With GGA-PBEsol, we obtain for the (110) surface of RhCo2Al3 (P4/mmm) (4.1 Å film) a work function of 4.8 eV.
Calculations on the (10-10) surface of Sc2TiB6 (P6/mmm) (13.9 Å film) with GGA-PBEsol yield a work function of 3.6 eV.
With DFT-LDA, we obtain for a (100)-oriented tetragonal LaCoIrGe2 surface (I-4m2, tetragonal) (8.2 Å thick layer) a work function of 4.2 eV.
With HISS, we obtain for a thin (11-20)-oriented layer of RuAgCu2 (~8 Å thick) (remark: doubtful) a work function of 4.1 eV.
Calculations on a thin (11-20)-oriented layer of LiCrSe2 (around 7 Å thick, {110} surface in the parent cubic setting, substitutional K on the outermost Li sites) with r²SCAN yield a work function of 3.2 eV.
With rev-vdW-DF2, we obtain for a (110)-oriented ThSi2-type YSi2 surface (I41/amd, tetragonal) (11.1 Å thick layer) a work function of 4.1 eV. As measured, YSi2 (phase not stated) has a work function of 3 eV.
With GGA-PBEsol, we obtain for a (110)-oriented tetragonal Sc2HfIn surface (P4/mmm, tetragonal) (6.9 Å thick layer) a work function of 3.8 eV.
With HSE, we obtain for a (110)-oriented tetragonal Sc4ZrCu5 surface (P4/mmm, tetragonal) (9.0 Å thick layer) a work function of 3.7 eV.
Calculations on a (001)-oriented monoclinic Ag4Al7 surface (C2/m, monoclinic) (19.7 Å thick layer) with r²SCAN yield a work function of 4.3 eV.
Calculations on the (100) surface of Ag4Zn5 (I4/mmm) (4.1 Å film) with r2SCAN+SOC yield a work function of 4.0 eV.
Calculations on the (010) face of güggenite (MgCu2O3) (18.7 Å thick layer) with LDA+U yield a work function of 6.0 eV.
With r2SCAN+SOC, we obtain for a (110)-oriented tetragonal Ta4NbW surface (P4/mmm, tetragonal) (4.6 Å thick layer) a work function of 4.6 eV.
With GGA-PBEsol, we obtain for a (001)-oriented orthorhombic Ti6CrGa5 surface (Immm, orthorhombic) (12.0 Å thick layer) a work function of 4.4 eV.
With GGA-PBEsol, we obtain for a (100) film of Ni2InSn2 (about 9 Å thick ({100} on the underlying tetragonal axes), with Bi for the outermost Sn) a work function of 4.1 eV.
With TASK, we obtain for the (010) surface of Ag2Te2Se (C2/m) (8.2 Å film) a work function of 5.0 eV.
Calculations on a (001)-oriented cubic V4CuTe8 surface (F-43m, cubic) (16.1 Å thick layer) with HSE (remark: doubtful: the cells may be in different spin or electronic states, so their differences needn't come from the stated change) yield a work function of 5.4 eV.